Formula & Space group & System & Method & Result \\
\hline
Ga$_7$N$_6$ & P3m1, No. 156 & - & r2SCAN meta-GGA & density 6.04 g/cm³; energy above competing phases 68 meV/atom; cohesive energy 4.27 eV/atom; states at Fermi level 0.04 per eV per atom \\
ScZrSb$_2$ & P4/mmm, No. 123 & spin-orbit: if heavy & Ziman's formula (on r2SCAN's electron-phonon coupling, with PBEsol's spin-orbit correction) & rise of the phonon-limited resistivity with temperature at 300 K in r2SCAN, with any correction for spin-orbit coupling 0.353 % per K \\
HgTe$_7$ & P3$_1$21, No. 152 & - & HSE06 hybrid DFT & calculated band gap 1.17 eV \\
alpha-strontium metatantalate & - & - & r2SCAN meta-GGA & formation energy -3.30 eV per atom \\
CsNiO$_2$ & I$\bar{4}$2d, No. 122 & - & r2SCAN+U & shear modulus 27 GPa; Young's modulus 71 GPa \\
RbYTe$_2$ & P6$_3$/mmc, No. 194 & - & r2SCAN meta-GGA & shear modulus 18 GPa; Young's modulus 45 GPa \\
Sc$_2$B$_2$N & R$\bar{3}$m, No. 166 & - & r2SCAN meta-GGA & density 3.94 g/cm³; cohesive energy 6.41 eV/atom; states at Fermi level 0.239 per eV per atom \\
Sr$_2$Pr$_2$As$_3$Br & R$\bar{3}$m, No. 166 & temperature: 300 & Boltzmann equation in the hybrid HSE06 & mean lattice thermal conductivity at 300 K by the Boltzmann equation in HSE06 2.44 W/(m K); lattice thermal conductivity in its worst direction at 300 K by the Boltzmann equation in HSE06 1.16 W/(m K); ratio of the best direction's lattice thermal conductivity to the worst's at 300 K by the Boltzmann equation in HSE06 2.66; mean width of the phonons, as a share of their frequency, at 300 K by the Boltzmann equation in HSE06 1.40 %; share of the lattice thermal conductivity that is tunnelling between modes at 300 K by the Boltzmann equation in HSE06 4.52 % \\
YCrTeO$_6$ & P$\bar{3}$1c, No. 163 & - & r2SCAN+U & volume 12.3 Å³ per atom \\
AgCd2AsI2 & I-4m2 & - & r2SCAN meta-GGA & magnetic moment 0.00 μB per atom \\
Li$_2$MgBi & Fm$\bar{3}$m, No. 225 & - & r2SCAN+rVV10 & volume 20.6 Å³ per atom \\
TaW & Pm-3m & - & r2SCAN meta-GGA & formation energy -0.10 eV per atom \\